Calculated properties

diffusion of the Al self-interstitial in bulk RhAl was studied in DFT-PBEsol (remark: the same calculation in r2SCAN missed its lab check), where its diffusion barrier equals 0.19 eV.